Simulation summary

Task: estimate the r²SCAN result for Sr2Ru2O7 in Fd-3m.
Answer: cell volume per atom 13 Å³/atom

Q: What does r²SCAN+rVV10 give for the (100) surface of defect chalcopyrite CdGa2S4 in I-4?
A: The γ_surf is 0.7 J/m^2.